Computed values

Crystal & Space group & Method & Result \\
\hline
GdIBr & Pm & r²SCAN+rVV10 & electron effective mass m* (in-plane) 0.82 m₀; m$_e$* (DOS) 3.7 m₀; conduction-band effective DOS at 300 K 1.8e+20 cm⁻³; energy separation to the next conduction band of the same spin 0.06 eV; hole effective mass 5.7 m₀; hole effective mass parallel to the layers 4.9 m₀ \\
Ti$_2$PtN & R$\bar{3}$m & DFT-r2SCAN & reflectance at 450 nm 49 %; reflectance at 550 nm 44 %; reflectance at 633 nm 57 %; reflectance at 650 nm 59 % \\
CsBiSnCl$_6$ & P312 & r²SCAN+rVV10 & mean atomic volume 37 Å³/atom \\
CsAs$_2$Te$_4$ & P1 & r²SCAN+rVV10 & E$_{hull}$ 60 meV atom⁻¹; energy of cohesion 2.70 eV/atom; D$_{calc}$ 5.02 g/cm³; ΔH$_f$ (incl. SOC) -0.284 eV/atom \\